DFT results

crystal & symmetry & system & method & remark & result \\
\hline
α-Al$_{2}$O$_{3}$ & R$\bar{3}$c & O-site vacancy (VO), charge +1, spin 1/2, about C2 symmetry, nucleus: Al with 5 O at 1.79 to 1.96 Å, 2.94 Å from the atom with the most spin, mean of 2 alike & HSE & the isotropic part lacks core polarization & principal ²⁷Al hyperfine value (smallest in size) 24.2 MHz; principal ²⁷Al hyperfine value (middle in size) 24.3 MHz; principal ²⁷Al hyperfine value (largest in size) 41.7 MHz \\
diamond cubic Si & Fd-3m & Al on Si's site next to Zn on Si's site, charge 0, spin 1/2, about Cs symmetry, nucleus: Zn with 3 Si at 2.32 to 2.39 Å and 1 Al at 2.88 Å, part of the defect, 2.39 Å from the atom with the most spin & HSE & the cell is far too small for this state; the isotropic part lacks core polarization & principal ⁶⁷Zn hyperfine value (smallest in size) 0.08 MHz; principal ⁶⁷Zn hyperfine value (middle in size) -23.1 MHz; principal ⁶⁷Zn hyperfine value (largest in size) -27.5 MHz \\
adsorbed H$_{2}$ on β-Ga$_{2}$O$_{3}$(010) after fluorination to 2.9 terminal plus 8.7 bridging F per nm² & - & molecular adsorption, coverage 0.73 nm⁻² & r2SCAN+rVV10 & the surface is metastable, as it has a lower form & net Bader charge on the adsorbate 0.06 e; vacuum level shift on adsorption -0.18 eV \\
zinc-blende SiC & - & vanadium atom occupying a Si lattice site, chemical potentials referenced to the elemental phases & rev-vdW-DF2 with HSE06 band edges & not checked against measurements & formation energy with Fermi level in mid gap 1.83 eV; most stable charge with Fermi level in mid gap 1 e \\
Ir & Fm-3m & free-standing 1.78 nm thick (111) film, 8 atomic layers, with 7.8 O atoms/nm² adsorbed in an ordered layer on the top face, 300 K, current along [10-1], by projection on atomic spheres & r²SCAN & - & share of the ballistic conductance (on the adsorbed O) 0.9 %; share of the ballistic conductance (layer 1 from the top) 11.3 %; share of the ballistic conductance (layer 2 from the top) 12.3 %; share of the ballistic conductance (layer 3 from the top) 11.5 %; share of the ballistic conductance (layer 4 from the top) 11.4 %; share of the ballistic conductance (layer 5 from the top) 12.1 % \\
WSSe/WSe$_{2}$ bilayer (AbA CaC stacking, top layer ordered Se-W-S from the interface outward) & - & stacking order: bottom → top, anions: uppercase, in-plane lattices: strained to match & rev-vdW-DF2 & not checked against measurements; sensitive to the choice of valence shells & energy relative to AbA BcB stacking -0.25 meV per unit cell; interlayer spacing between the facing atomic planes 3.210 Å \\
amorphous form of In$_{2}$O$_{3}$ & - & O atom (bonded to 4 In; 3.53 Å from the defect) at interstitial H (charge -1; as a hydroxyl; nearest metals In at 2.9 Å, In at 2.9 Å, In at 2.9 Å, In at 3.0 Å and In at 3.0 Å) & LAK on r2SCAN geometries & such values missed their lab check; a learned potential made the glass; it may ionize in a larger cell; metals trap two of the electrons, and in HSE06 such forms are almost never as stable as charge +1; includes a lasting rearrangement of the glass & quadrupole coupling C_Q of ¹⁷O -1.81 MHz \\
D022 Al3Ta(112) with a flat, clean surface & - & primitive surface cell & r2SCAN + Boltzmann transport & this method missed its lab check on pure metals & diffuseness 1 - p of electron scattering (share of drift momentum lost, 0 if specular) 0.677; added resistivity times thickness per surface of a thick film (averaged over current directions) 79.00 μΩ cm nm; added resistivity times thickness per surface of a thick film (current along [11-1]) 105.87 μΩ cm nm; added resistivity times thickness per surface of a thick film (current along [1-10]) 52.34 μΩ cm nm; diffuseness 1 - p of electron scattering (share of drift momentum lost, 0 if specular) (before relaxation) 0.670; added resistivity times thickness per surface of a thick film (if it were fully diffuse) 116.72 μΩ cm nm \\
amorphous Ga-Zn oxide (Ga:Zn = 1:2) & - & Ga atom (bonded to 4 O; 2.88 Å from the defect) at interstitial H (charge -1; as H on metal; nearest metals Zn at 1.6 Å, Zn at 1.8 Å, Ga at 2.8 Å, Ga at 2.9 Å and Ga at 3.1 Å) & r²SCAN & such values missed their lab check; a learned potential made the glass; usually not the lowest form at this charge & quadrupole coupling C_Q of ⁷¹Ga -10.3 MHz; field-gradient asymmetry η 0.29 \\
CH$_{3}$NCHO* + O* → CH$_{3}$NCO* + OH* step on the (111) surface of Cu & - & - & RPBE//rev-vdW-DF2 & - & activation barrier from the separately adsorbed reactants 1.83 eV \\
amorphous MgAl$_{2}$O$_{4}$ network & - & reaction Al-O + H2O → Al-OH + H-O of one molecule with one Al-O bond, single 1.83 Å bond picked for low TS energy, attacked Al 4-fold coordinated by O, leaving O 3-fold coordinated by Al with its other bonds at 112° and 131° to this one & PBE0-D3(BJ) on r2SCAN+rVV10 geometries & not checked against measurements; a learned potential made the glass; other bonds change too; the search is unsure in glasses with a metal; includes a lasting rearrangement of the glass & energy of the molecule beside the bond before it reacts (relative to the free gas and the empty glass) -0.15 eV \\
hydroxylated m-HfO$_{2}$($\bar{1}$11), OH_t = 2.3 nm⁻² and OH_br = 2.3 nm⁻² (t = terminal, br = bridging) & - & reaction O-H* + (O)2Hf(C5H5)(NMe2)* → (O)3Hf(C5H5)* + HNMe2 (later ligand exchange; following O-H* + HfCp(NMe2)3 → O-Hf(C5H5)(NMe2)2* + HNMe2 and then O-H* + O-Hf(C5H5)(NMe2)2* → (O)2Hf(C5H5)(NMe2)* + HNMe2; the grafted Hf is bonded to three O of the surface), 1.31 nm² supercell & ωB97M-V//r2SCAN+rVV10 & not checked against measurements & reaction energy (to the separated products) 1.62 eV; reaction energy (to the adsorbed products, before desorption) 0.19 eV; desorption energy of the gaseous product 1.42 eV \\